First-principles data

Formula	Symmetry	Theory	Remark	Formation energy referenced to the P-3m1 phases of TiP2O6F2 and TiAs2O6F2 [meV per atom]
TiAsPO6F2	P3m1	rVV10	doubtful: the cell and its end members may not have kept one structure	8.264